First-principles data

r2SCAN meta-GGA gives Cu2BeSiTe4 in I-4 an ion-clamped dielectric constant (r²SCAN) of 10.48.
r2SCAN meta-GGA gives Cs2MgP2S6 in P2_1/c an ion-clamped dielectric constant (r²SCAN) of 3.83.
r2SCAN meta-GGA predicts that OsZnSi in Fdd2 has an ion-clamped dielectric constant (r²SCAN) of 21.64.
r2SCAN meta-GGA gives HgC12F23 in P-1 an ion-clamped dielectric constant (r²SCAN) of 2.06.
r2SCAN meta-GGA predicts that Zr3O3N2 in Cmcm has an ion-clamped dielectric constant (r²SCAN) of 5.36.
r2SCAN meta-GGA predicts that BaYCuSe3 in Pnma has an ion-clamped dielectric constant (r²SCAN) of 6.47.
r2SCAN meta-GGA predicts that BaPbAlTaO6 in F-43m has an ion-clamped dielectric constant (r²SCAN) of 5.10.
r2SCAN meta-GGA predicts that Zn2BeWN4 in I-4 has an ion-clamped dielectric constant (r²SCAN) of 6.44.